Calculated properties

Crystal & Symmetry & System & Functional & Remark & Energy of formation [eV per atom] & measured \\
\hline
WReSe2Te2 & P-6m2 & - & LDA & doubtful: it includes the strain energy of another functional's geometry & -0.08 & - \\
Sc2HgSe2Te2 & R3m & - & MACE-MPA-0 (machine-learned potential) & doubtful: it includes the strain energy of another functional's geometry & -0.85 & - \\
rhombohedral potassium iodate & R3m & started as R3m & PBE & - & -0.89 & KIO3 (P1): formation enthalpy -508.4 kJ/mol (298 K) \\
BaGdAuSi$_{3}$ (barium gadolinium gold silicide) & Fddd & - & PBE+U & - & -0.60 & - \\
WTeMoO9 & P2/m & - & PBEsol & - & -1.61 & - \\
Ga$_{2}$S$_{3}$Sb$_{2}$Te$_{3}$ & Cm & - & LAK & doubtful: it includes the strain energy of another functional's geometry & -0.31 & - \\
GeLiO$_{5}$P & Pnma & - & r²SCAN+D3(BJ)-ATM & doubtful: it includes the strain energy of another functional's geometry & -2.25 & - \\
MnZnSe2 & P-3m1 & - & PET-OMat-S (machine-learned potential) & - & -0.40 & - \\